{"compound": "tetragonal Fe(SeO4)Cl", "space_group": "P4/nmm, No. 129", "method": "r2SCAN+U", "mean Bader effective charge QB of Fe [e]": 1.95, "mean Bader effective charge QB of Se [e]": 3.05, "mean Bader effective charge QB of Cl [e]": -0.59, "mean Bader effective charge QB of O [e]": -1.10}
{"compound": "IrB2", "space_group": "Pmmn", "method": "r²SCAN", "stiffness coefficient c11 [GPa]": 374, "stiffness coefficient c12 [GPa]": 248, "stiffness coefficient c13 [GPa]": 150, "stiffness coefficient c22 [GPa]": 439, "stiffness coefficient c23 [GPa]": 171, "stiffness coefficient c33 [GPa]": 709}
{"compound": "tetragonal intermetallic Ag2Au", "space_group": "I4/mmm, No. 139", "method": "r²SCAN", "D(EF) [per eV per atom]": 0.26}
{"compound": "La2Cu2Ge", "space_group": "C2/m", "method": "r²SCAN", "remark": "metallic, and in good metals electrons carry most of the heat", "Pugh's ductility index (B/G)": 2.38, "longitudinal sound velocity [km s⁻¹]": 3.66, "sound velocity vT (shear mode) [km s⁻¹]": 1.90, "average acoustic velocity [km s⁻¹]": 2.12, "Debye temperature (ΘD) [K]": 220, "minimum lattice thermal conductivity [W/(m K)]": 0.50}
{"compound": "monoclinic calcium manganese oxide (CaMn2O6)", "space_group": "C2/m, No. 12", "method": "r²SCAN", "mean Mn spin magnetic moment including the spin polarization it induces [Bohr magnetons]": 2.13}
{"compound": "orthorhombic intermetallic Sr2PdZn5", "space_group": "Cmcm, No. 63", "method": "r²SCAN", "volume-specific absorption cross-section σ_abs/V of a small sphere in H₂O (400–700 nm) [μm²/μm³]": 20, "volume-specific absorption cross-section σ_abs/V of a small sphere in H₂O (700–1350 nm) [μm²/μm³]": 3.7}
{"compound": "orthorhombic intermetallic Pd6Zn5", "space_group": "Immm, No. 71", "method": "r²SCAN", "CIE 1976 lightness": 79, "CIE a*": 3, "b* value": 2, "CIELAB chroma C*": 4}
{"compound": "orthorhombic intermetallic MgPtSn2", "space_group": "Cmcm, No. 63", "method": "r²SCAN", "stiffness coefficient c11 [GPa]": 138, "stiffness coefficient c12 [GPa]": 67.1, "stiffness coefficient c13 [GPa]": 60.6, "stiffness coefficient c22 [GPa]": 144, "stiffness coefficient c23 [GPa]": 60.7, "stiffness coefficient c33 [GPa]": 135}
{"compound": "trigonal thallium bismuth vanadium iodide (TlBiVI6)", "space_group": "P312, No. 149", "method": "r2SCAN+U+rVV10", "conduction-band effective mass [m_e]": 0.83}
{"compound": "K3TcO4", "space_group": "Pmn21", "method": "r²SCAN", "energy offset between the first and second valence bands [eV]": 0.04}
{"compound": "Ba5Sr2Au4", "space_group": "C2/m", "method": "r²SCAN", "minimum strontium–gold bond distance d_min [Å]": 3.20, "minimum barium–gold bond distance d_min [Å]": 3.27}
{"compound": "orthorhombic cesium lead fluoride (CsPbF5)", "space_group": "Imma, No. 74", "method": "r²SCAN", "hydrostatic pressure coefficient of the energy gap [meV/GPa]": 34.4, "calculated V(dE_g/dV) [eV]": -0.61, "calculated aV (lowest direct gap) [eV]": -0.71, "bulk modulus −V(∂P/∂V) [GPa]": 17.8}
{"compound": "rhombohedral intermetallic Li3Pd3Zn2", "space_group": "R3m, No. 160", "method": "r²SCAN", "calculated bandgap [eV]": 0.0}
{"compound": "tetragonal SrNiGeN", "space_group": "P4/nmm, No. 129", "method": "r²SCAN", "PDOS(EF) of strontium 4d orbitals per eV per atom of Sr": 0.15, "PDOS(EF) of nickel 3d orbitals per eV per atom of Ni": 0.41, "PDOS(EF) of germanium 4s orbitals per eV per atom of Ge": 0.042, "PDOS(EF) of germanium 4p orbitals per eV per atom of Ge": 0.30, "PDOS(EF) of nitrogen 2p orbitals per eV per atom of N": 0.23}
{"compound": "NaPuVCl6", "space_group": "P-31c", "method": "HSE06", "largest sphere-integrated Pu moment magnitude [Bohr magnetons]": 4.72, "largest sphere-integrated V moment magnitude [Bohr magnetons]": 2.49}
{"compound": "TlSnF7", "space_group": "P21/c", "method": "r²SCAN", "G [GPa]": 32.2, "Young's modulus [GPa]": 79.7, "Poisson's ratio": 0.24, "density ρ [g cm⁻³]": 6.01, "bulk modulus −V(∂P/∂V) [GPa]": 47.2, "universal anisotropy": 1.6}
{"compound": "rhombohedral barium copper rhenium oxide (Ba2CuReO6)", "space_group": "R-3m, No. 166", "method": "r²SCAN", "electron effective mass for density of states calculations [m_e]": 3.9, "effective density of states for electrons at T = 300 K [per cm³]": 1.9e+20, "E_CB2 − E_CB1 [eV]": 0.10, "effective hole mass [m_e]": 2.4, "hole density-of-states effective mass [m_e]": 6.9, "hole effective density of states (Nv) at 300 K [per cm³]": 4.5e+20}
{"compound": "rhombohedral titanium niobium sulfide (Ti3NbS6)", "space_group": "R-3, No. 148", "method": "r²SCAN", "max. atomic-sphere spin moment ms [Bohr magnetons]": 0.73}
{"compound": "NaPb2InCl6", "space_group": "R3", "method": "r2SCAN+rVV10", "calculated minimum direct band gap [eV]": 2.93, "calculated electronic band gap Eg with SOC included [eV]": 2.35}
{"compound": "orthorhombic intermetallic La3Pd3Al8", "space_group": "Immm, No. 71", "method": "r²SCAN", "stiffness coefficient c11 [GPa]": 163, "stiffness coefficient c12 [GPa]": 52.8, "stiffness coefficient c13 [GPa]": 56.3, "stiffness coefficient c22 [GPa]": 121, "stiffness coefficient c23 [GPa]": 63.2, "stiffness coefficient c33 [GPa]": 148}
{"compound": "tetragonal calcium zirconium platinum phosphide (Ca2ZrPt7P3)", "space_group": "I-4m2, No. 119", "method": "r²SCAN", "interband imaginary permittivity ε″ at 0.5 eV": 25, "interband imaginary permittivity ε″ at 0.75 eV": 27, "interband imaginary permittivity ε″ at 1 eV": 33, "interband imaginary permittivity ε″ at 1.25 eV": 29, "interband imaginary permittivity ε″ at 1.5 eV": 32, "interband imaginary permittivity ε″ at 2 eV": 19}
{"compound": "hexagonal yttrium zinc arsenide (YZn3As3)", "space_group": "P63/mmc, No. 194", "method": "r2SCAN shifted to the HSE06 gap", "refractive index n (λ → ∞)": 3.48, "ε_inf": 12.1, "real part of the complex refractive index at 589 nm": 4.45, "Δn (long-wavelength limit)": 0.039, "optical anisotropy Δn (589 nm)": 0.492, "photon energy at which the direct absorption coefficient reaches 1 μm⁻¹ [eV]": 1.76}
{"compound": "monoclinic copper indium hafnium selenide (CuInHfSe3)", "space_group": "P21/m, No. 11", "method": "r²SCAN", "mean Bader effective charge QB of Cu [e]": 0.32, "mean Bader effective charge QB of In [e]": 0.69, "mean Bader effective charge QB of Hf [e]": 2.06, "mean Bader effective charge QB of Se [e]": -1.02}
{"compound": "tetragonal magnesium zinc vanadium oxide (Mg6ZnVO8)", "space_group": "P4/mmm, No. 123", "method": "r2SCAN+U", "E_form [eV/atom]": -2.7}